Task: estimate the HSE06 result for Se on Si's site in FeSi-type RuSi (P213).
Answer: distance from the Se atom to its nearest neighbour, Ru (charge +2) 2.36 Å, displacement of the Se atom from the lattice site (charge +2) 0.02 Å, distance from the Se atom to its nearest neighbour, Ru (charge +1) 2.37 Å and displacement of the Se atom from the lattice site (charge +1) 0.02 Å